DFT results

1. WC-type VN (space group P6̄m2, hexagonal): rSCAN (remark: doubtful) average DOS within approximately ±0.2 eV of the Fermi level 0.125 states/eV per atom
2. Fe2 Ni3 Pt3 (space group Cmmm, orthorhombic), uniaxially strained by -1.5% along [010]: GGA-PBE longest Pt bond length in the first coordination shell 2.706 Å, average transverse strain 0.572 %
3. Al1 Ga2 In1 P4 (space group Cm, monoclinic), under biaxial strain of -1% in the (010) plane: GFN1-xTB (tight binding) V/N 23 A^3/atom
4. Bi4 Cl1 O4 P1 (space group C2/m, monoclinic): GGA-PBE calculated energy gap 0.5 eV
5. layered LiCoO₂, uniaxially strained by +1.5% along [0001]: vdW-DF-cx lowest ω_opt(Γ) (< 0 if imaginary) 278.3 cm^-1
6. Ge1 O8 Ti2 Zr1 (space group P3, trigonal), external pressure of 8 GPa: MACE-MPA-0 (machine-learned potential) V/N 18 A^3/atom
7. C4 Si3 Ti1 (space group P3m1, trigonal): GGA-PBEsol (remark: doubtful) average electron effective mass 1.14 m0
8. Ge1 S8 Si2 Sn1 (space group Imm2, orthorhombic): GGA-PBE V/N 21 A^3/atom
9. Mo1 Ti1 (space group Cmme, orthorhombic): EAM (force field) V/N 17 A^3/atom
10. Re1 S8 Ta3 (space group P6̄m2, hexagonal), external pressure of 1.5 GPa: GGA-PBE average DOS within approximately ±0.4 eV of the Fermi level 0.599 states/eV per atom, maximum site-projected spin moment 0.000 μB
11. C1 N2 Nb1 Ta2 (space group Cm, monoclinic), 44% unlike-species pairs, Cm ordering: GGA-PBE average DOS within approximately ±0.4 eV of the Fermi level 0.226 states/eV per atom, relative energy E_rel (reference: Pm ordering) -5.709 meV atom⁻¹
12. Al1 Ga1 In2 S6 (space group R3, rhombohedral), external pressure of 1 GPa: GGA-PBE volume change -1.298 %